When a neutral vacancy on the nickel sublattice (8-fold site) in intermetallic Ni₆AuCu₂Sn₃ (I4/mmm, #139) (24-atom simulation cell) is calculated with LDA, the DOS near EF (about ±0.4 eV) is 0.597 states/eV per atom.
We ran N12 on a (1 0 0) slab of platinum aluminum germanide Pt₇AlGe₂ (I4/mmm, #139) (6.0 Å slab) (remark: doubtful: it includes the strain energy of another functional's geometry) and found that its surface energy per unit area is 1.61 J/m^2.
We ran HSE06 on intermetallic Rh₂Pd₁₃ (P-1, #2) (remark: doubtful: it includes the strain energy of another functional's geometry) and found that its enthalpy of formation is -0.06 eV/atom.
When Ag substituting for Ir in TiIrAl5 (P4/mmm) (1 in 4) is calculated with HSE06, the DOS near EF (about ±0.4 eV) is 0.348 states/eV per atom.